DFT results

crystal; system; functional; remark; C_Q(¹⁷O) [MHz]; EFG asymmetry parameter η
amorphous InGaZnO4 of low density (5.53 g/cm³); "O atom (bonded to 2 In and 1 Ga; 2.95 Å from the defect) at interstitial H (charge -1; as H on metal; nearest metals In at 1.9 Å, In at 2.0 Å, Zn at 2.2 Å, Ga at 3.2 Å and Zn at 3.3 Å)"; r2SCAN meta-GGA; "such values missed their lab check; a learned potential made the glass; usually not the lowest form at this charge"; 6.47; 0.10